DFT results

## (101)-oriented alpha-cristobalite SiO2 with a silanol number of 4.9 OH/nm2 (all single silanols), reaction O-Mg(C5H5)* + H2O2 → O-Mg(OOH)* + CpH (co-reactant's ligand exchange; following O-H* + MgCp2 → O-Mg(C5H5)* + CpH; the grafted Mg is bonded to one O and one OH of the surface), 1.63 nm² cell
r2SCAN+rVV10 results
transition-state Hirshfeld charge of the reacting oxygen atom: -0.13 e
transition-state Hirshfeld charge of the reacting hydrogen atom: 0.07 e
highest occupied level of the slab relative to the vacuum level after the reaction and removal of any gaseous product: -6.65 eV
vacuum-aligned lowest empty level of the slab after reaction and purge of any gaseous product: -1.88 eV
change in slab dipole per cell along the outward normal from before to after the step, once any volatile product has left: -0.16 e Å